Computed values

LAK on r2SCAN geometries run on amorphous 2:1:1 indium-gallium-zinc oxide, In atom (bonded to 6 O; 2.61 Å from the defect) at two interstitial H from a split H2 (charge 0; as one H on metal and a hydroxyl; the metals nearest to either H are In at 1.7 Å, Zn at 2.5 Å, Ga at 2.6 Å, In at 2.6 Å and Ga at 3.0 Å) (remark: such values missed their lab check, which had only other elements; a learned potential made the glass; the structure isn't a minimum in HSE06; the sign means little, as η is near 1) finished: nuclear quadrupole interaction constant C_Q(¹¹⁵In) = 82 MHz
hybrid DFT (HSE06) run on diamond cubic Si (space group Fd3̄m, no. 227), antimony–tellurium complex (Sb_{Si}–Te_{Si}), ground-state configuration in each charge state finished: lowest principal value of the force dipole tensor at defect charge q = 0 (positive when it dilates the crystal) = 11.7 eV, P_2 (q = 0), elastic dipole tensor eigenvalue with P_1 ≤ P_2 ≤ P_3 (positive for expansion) = 11.7 eV, highest principal component of the elastic dipole tensor, P_max (charge state 0, positive for expansion of the host) = 16.2 eV